{"formula": "In2AlP2As", "sg": "Cm", "case": "neutral In-on-Al antisite, 36-atom cell, from the pure elements", "xc": "r²SCAN+D3(BJ)", "remark": "doubtful: it includes the strain energy of another functional's geometry", "defect formation energy [eV]": 0.6}
{"formula": "Hf5S6Se4", "sg": "C2/m", "xc": "r²SCAN+rVV10", "remark": "doubtful", "mean electron mass [m_e]": 0.58}